DFT results

Task: estimate the r²SCAN result for GaAg2BTe4 (I-4, tetragonal).
Answer: conduction-band effective mass 0.10 m_e